DFT results

With r²SCAN+rVV10, we obtain for BaInAlSe<sub>4</sub> (I222) a net spin moment of 0.00 Bohr magnetons per atom.
Calculations on antifluorite copper(I) telluride with r2SCAN meta-GGA yield a net spin moment of 0.00 Bohr magnetons per atom.
With r²SCAN+U, we obtain for Na<sub>4</sub>Fe<sub>3</sub>SbO<sub>8</sub> (P4<sub>3</sub>2<sub>1</sub>2) a net spin moment of 0.00 Bohr magnetons per atom.
Calculations on MgV<sub>3</sub>O<sub>4</sub> (R-3m) with r²SCAN+U yield a net spin moment of 0.00 Bohr magnetons per atom.
With r2SCAN meta-GGA, we obtain for CsZn4As3 (P4/mmm) a net spin moment of 0.00 Bohr magnetons per atom.
With DFT (PBE), we obtain for KAu<sub>4</sub>In<sub>2</sub> (I4/mcm) a net spin moment of 0.00 Bohr magnetons per atom.
With r²SCAN+rVV10, we obtain for Cr<sub>3</sub>SBr<sub>7</sub> (P3m1) a net spin moment of 0.82 Bohr magnetons per atom.
With r²SCAN+U, we obtain for K<sub>2</sub>Co<sub>2</sub>O<sub>5</sub> (Fdd2) a net spin moment of 0.00 Bohr magnetons per atom.
With DFT (PBE), we obtain for Ta<sub>2</sub>WOs (F-43m) a net spin moment of 0.00 Bohr magnetons per atom.
Calculations on Cs2CrCl6 (I4/mmm) with r²SCAN+U+rVV10 (remark: the magnetic order is undecided) yield a net spin moment of 0.00 Bohr magnetons per atom.
With r2SCAN meta-GGA, we obtain for Sc<sub>3</sub>ZnN (Pm-3m) a net spin moment of 0.00 Bohr magnetons per atom.
Calculations on pyrite-type PtBi2 (Pa-3) with DFT (PBE) yield a net spin moment of 0.00 Bohr magnetons per atom.